When a shorted thin-film capacitor of wurtzite-structured Ga₀.₆₇Sc₀.₃₃N(0001) with V-terminated VN(111) as top and bottom electrodes (8-cation-layer film, minority cations ordered in zigzag chains, rocksalt VN electrodes strained to the film lattice, monodomain) is calculated with r2SCAN+rVV10 (remark: not checked against measurements; an interface reacted; rough, as the potential in the film isn't linear), the normal component of the electric field within the film (negative if directed against the polarisation) is 0.3 MV/cm. When a wurtzite Al₀.₆₇Sc₀.₃₃N(0001) capacitor with short-circuited Mo(110) electrodes (8 cation planes thick, ordered alloy with zigzag chains of the rarer cation, bcc Mo strained to fit the film, single domain, with Ti in place of the metal of the electrode's first plane at its top interface, polarized away from the top interface) is calculated with TASK on r2SCAN+rVV10 geometries (remark: not checked against measurements), the normal component of the electric field within the film (negative if directed against the polarisation) is 6.6 MV/cm.